Simulation summary

According to SevenNet-l3i5+D3(BJ) (machine-learned potential), AgSO3F in C2/m (remark: without LO-TO splitting) has a highest optical phonon frequency at Γ of 1197 1/cm.

At the PET-OMAD-S (machine-learned potential) level, Ta2Nb2BC in P-3m1, No. 164 (remark: without LO-TO splitting) shows a highest optical phonon frequency at Γ of 653 1/cm.

At the PET-OMAD-S (machine-learned potential) level, Au2Ge2Te5 in P-3m1, No. 164 (remark: without LO-TO splitting) shows a highest optical phonon frequency at Γ of 155 1/cm.

According to MACE-MPA-0 (machine-learned potential), Li2TaNbO6 in R-3 (remark: without LO-TO splitting) has a highest optical phonon frequency at Γ of 883 1/cm.